[LDA] MgPbO₂ (P4mm, No. 99), 2D sheet, 2 layers (remark: doubtful): electron affinity = 2.97 eV
[HSE06@PBE] SnPb₃TeSSe₂, 2D sheet (remark: doubtful): electron affinity = 2.99 eV
[LDA] C (Ia-3), (001) surface, 4.5 Å film, hydrogen-capped: electron affinity = 1.32 eV
[HSE06@PBE] AlBN₂, film, in (112̄0) orientation,, about 7 Å thick, with P for the outermost N: electron affinity = 3.28 eV
[PBE] Sc5InN6 (C2/m), (100) surface, 9.5 Å film: electron affinity = 2.93 eV
[HSE06] hexagonal germanium(IV) oxide (0001) surface, 5.6 Å film: electron affinity = 5.47 eV
[PBEsol] PtPdSe2S2, sheet (remark: doubtful): electron affinity = 4.39 eV
[HSE06] Nb₂HfO₆ (001) surface (P4₂/mnm, No. 136), 9.0 Å film (remark: doubtful: the cells may differ in a second way, such as a distortion that only some of them made, so their differences needn't come from the stated change): electron affinity = 3.14 eV
[LDA] WSTe (P3̄m1, No. 164), 2D sheet, 1 layer (remark: doubtful): electron affinity = 4.70 eV
[r²SCAN+D4] wurtzite aluminium nitride (112̄0) surface (P6₃mc, No. 186), 9.4 Å film: electron affinity = 2.42 eV [observed: AlN (wurtzite, P63mc): electron affinity = 1.9 eV (298 K)]
[PBE] chalcopyrite CGSe (110) surface (I4̄2d, No. 122), 6.0 Å film: electron affinity = 4.53 eV [observed: CuGaSe2 (I-42d): electron affinity = 4 eV]
[PBEsol] Cd2P3Cl (C2/c), (001) surface, 11.3 Å film: electron affinity = 4.98 eV